Calculated properties

* diamond cubic Si [Fd-3m], substitutional sulfur dopant: r2SCAN with HSE06 band edges (remark: unreliable, as a larger cell changes the relaxation energy greatly) d_FC (electron capture, initial charge state +2) 0.09 eV
* ZrHfO4 [Pc], oxygen vacancy defect next to a silicon-on-hafnium substitution, on the O site with 2 Hf + 1 Zr neighbours at a mean 2.11 Å, net spin 1 μB at charge +1 and 0 μB at charge 0, in a metastable form at charge +1: DD-r2SCAN (remark: it has rearranged away from the named sites; one charge is never the lowest (negative U); such values missed their lab check) reorganization energy in charge state +1, from the optimized geometry of charge state 0 1.45 eV, S (q = +1, from the q = 0 geometry) 44, effective vibrational energy ħΩ of the charge +1 state along the +1/0 configuration coordinate 29 meV, reorganization energy in charge state 0, from the optimized geometry of charge state +1 1.53 eV, S (q = 0, from the q = +1 geometry) 41, effective vibrational energy ħΩ of the charge 0 state along the +1/0 configuration coordinate 33 meV